DFT results

Crystal  Symmetry  Functional  Remark  ΔE_mix vs. R-3 InGaO3 and R-3 AlGaO3 [meV atom⁻¹]
ordered Al0.5In0.5GaO3  R3  GGA-PBE  doubtful: it includes the strain energy of another functional's geometry  28.59